[r2SCAN+rVV10 with HSE06 band edges] CuBSe2 (110)/AgYTe2 (100) heterojunction: valence offset (film less substrate) = 0.13 eV, conduction offset (film less substrate) = 1.03 eV
[r2SCAN+rVV10 with dielectric-dependent hybrid r2SCAN band edges] AlInP2 (112) [zincblende (110)]/ZnGeAs2 (110) heterojunction, coincidence cell 2 (remark: not checked against measurements): valence offset (film less substrate) = -0.80 eV, conduction offset (film less substrate) = 0.59 eV
[r2SCAN+rVV10 with HSE06 band edges] P-421m BaSe3(100) on Ama2 Sr2SnS4(100): valence offset (film less substrate) = 0.76 eV, conduction offset (film less substrate) = -0.96 eV
[r2SCAN+rVV10 with HSE06 band edges] F-43m YNiSb(100) on P63mc BeO(11-20): valence offset (film less substrate) = 5.26 eV, conduction offset (film less substrate) = -3.94 eV
[r2SCAN+rVV10 with HSE06 band edges] Na2S5 (110)/Ca2SnO4 (010) heterojunction: valence offset (film less substrate) = 1.14 eV, conduction offset (film less substrate) = -0.55 eV
[r2SCAN+rVV10] F-43m AlSb(111)B on F-43m InAs(111)A, fit 4 (remark: not checked against measurements): valence offset (film less substrate) = 0.27 eV, conduction offset (film less substrate) = 1.50 eV; vs observed: the interface of AlSb with InAs: valence band offset = 0.18 eV (AlSb's edge is the higher, (001) face), conduction band offset = 1.35 eV (AlSb's edge is the higher, 300 K)
[r2SCAN+rVV10 with HSE06 band edges] CdGeAs2 (110)/cubic CdS (110) heterojunction (remark: not checked against measurements): valence offset (film less substrate) = 1.37 eV, conduction offset (film less substrate) = -0.29 eV
[r2SCAN+rVV10 with HSE06 band edges] SiO2 (001) [P4_32_12]/Ga4GeO8 (20-1) heterojunction: valence offset (film less substrate) = -0.51 eV, conduction offset (film less substrate) = 2.84 eV
[r2SCAN+rVV10] ZnGeAs2 (100)/Ga2AsP (001) [zincblende (100)] heterojunction, coincidence cell 3 (remark: not checked against measurements): valence offset (film less substrate) = 0.30 eV, conduction offset (film less substrate) = -0.50 eV
[r2SCAN+rVV10 with HSE06 band edges] Pnma YScO3(001) on R-3m CdCN2(11-20): valence offset (film less substrate) = -0.57 eV, conduction offset (film less substrate) = 2.13 eV
[r2SCAN+rVV10 with HSE06 band edges] SrBi2Ta2O9 (100)/LiF (100) heterojunction: valence offset (film less substrate) = 1.88 eV, conduction offset (film less substrate) = -6.23 eV
[r2SCAN+rVV10 with HSE06 band edges] AlPO4 (0001)/SeO2 (100) heterojunction: valence offset (film less substrate) = 2.04 eV, conduction offset (film less substrate) = 4.86 eV
[r2SCAN+rVV10 with HSE06 band edges] TiO2 (101) [I4_1/amd]/BaTiSi3O9 (11-20) heterojunction: valence offset (film less substrate) = 0.70 eV, conduction offset (film less substrate) = -0.78 eV
[r2SCAN+rVV10 with HSE06 band edges] Si (110)/rhombohedral LaAlO3 (10-14) heterojunction: valence offset (film less substrate) = 4.47 eV, conduction offset (film less substrate) = 0.34 eV; vs observed: the interface of Si with LaAlO3 (amorphous): valence band offset = 3.2 eV (Si's edge is the higher), conduction band offset = 1.8 eV (LaAlO3's edge is the higher, film)
[HSE] AgAlTe2 (103)/AgGaTe2 (103) heterojunction, coincidence cell 3 (remark: not checked against measurements): valence offset (film less substrate) = -0.25 eV, conduction offset (film less substrate) = 0.64 eV
[r2SCAN+rVV10 with HSE06 band edges] P4/nmm LaCuOS(101) on R-3c Al2O3(0001): valence offset (film less substrate) = 3.60 eV, conduction offset (film less substrate) = -1.74 eV
[r2SCAN+rVV10 with HSE06 band edges] trigonal GeO2 (10-10)/CaPdF6 (01-12) heterojunction: valence offset (film less substrate) = 0.75 eV, conduction offset (film less substrate) = 1.75 eV
[r2SCAN+rVV10 with HSE06 band edges] KHoS2 (10-14)/AgAlO2 (10-10) heterojunction (remark: 4f levels left out): valence offset (film less substrate) = 0.51 eV, conduction offset (film less substrate) = 0.81 eV
[r2SCAN+rVV10 with HSE06 band edges] AlInN2 (010) [wurtzite (10-10)]/Ag2ZnSnS4 (001) heterojunction: valence offset (film less substrate) = -0.51 eV, conduction offset (film less substrate) = 0.68 eV
[r2SCAN+rVV10 with HSE06 band edges] R-3m NaScO2(0001) on R-3m YOF(0001): valence offset (film less substrate) = 3.86 eV, conduction offset (film less substrate) = 2.99 eV
[r2SCAN+rVV10 with HSE06 band edges] SrNb2O6 (010)/Cu2ZnGeS4 (110) heterojunction: valence offset (film less substrate) = -2.41 eV, conduction offset (film less substrate) = 0.44 eV
[r2SCAN+rVV10] MgSiAs2 (110)/AgAlS2 (110) heterojunction, coincidence cell 2 (remark: this method missed its lab check): valence offset (film less substrate) = 1.02 eV, conduction offset (film less substrate) = -0.05 eV
[r2SCAN+rVV10 with HSE06 band edges] TeO3 (10-11)/MgTa2O6 (100) heterojunction: valence offset (film less substrate) = -0.30 eV, conduction offset (film less substrate) = -1.59 eV
[r2SCAN+rVV10 with HSE06 band edges] Pna21 MgSiN2(010) on Fd-3m Gd2Ti2O7(100) (remark: 4f levels left out): valence offset (film less substrate) = 1.68 eV, conduction offset (film less substrate) = 2.78 eV
[r2SCAN+rVV10 with HSE06 band edges] MgF2 (100)/NaHF2 (11-20) heterojunction: valence offset (film less substrate) = 0.12 eV, conduction offset (film less substrate) = 0.34 eV
[r2SCAN+rVV10 with HSE06 band edges] Pa-3 PtP2(110) on F-43m ScPdSb(110): valence offset (film less substrate) = -0.84 eV, conduction offset (film less substrate) = 0.52 eV
[r2SCAN+rVV10 with HSE06 band edges] InGaAs2 (112) [zincblende (110)]/AlInP2 (112) [zincblende (110)] heterojunction (remark: not checked against measurements): valence offset (film less substrate) = 0.81 eV, conduction offset (film less substrate) = -0.82 eV
[r2SCAN+rVV10] cubic CdSe (110)/CuInTe2 (110) heterojunction: valence offset (film less substrate) = -1.21 eV
[r2SCAN+rVV10 with HSE06 band edges] Ga2AsP (001) [zincblende (100)]/BeSe (100) heterojunction: valence offset (film less substrate) = 0.34 eV, conduction offset (film less substrate) = -1.24 eV
[r2SCAN+rVV10 with HSE06 band edges] Pnma Sb2S3(101) on R-3m KLaS2(10-11): valence offset (film less substrate) = 0.82 eV, conduction offset (film less substrate) = -0.84 eV
[r2SCAN+rVV10 with HSE06 band edges] GeSb2Te4 (0001)/CaMoO4 (001) heterojunction: valence offset (film less substrate) = 3.56 eV
[r2SCAN+rVV10 with HSE06 band edges] Pmmn CrSBr(001) on Fd-3m MgAl2O4(100): valence offset (film less substrate) = 2.49 eV, conduction offset (film less substrate) = -3.05 eV